PBEsol on rescaled r2SCAN geometries predicts that Br trapped at a vacancy of Cu in CuAl2 (I4/mcm) (remark: not checked against measurements; the small cell strains the interstitial, raising its energy) has a log₁₀(N_vac/N_host) for a trapped Br fraction of 0.5 at T = 100 °C of -17.0, a log₁₀(N_vac/N_host) for a trapped Br fraction of 0.5 at T = 400 °C of -10.2 and a log₁₀(N_vac/N_host) for a trapped Br fraction of 0.5 at T = 800 °C of -7.0.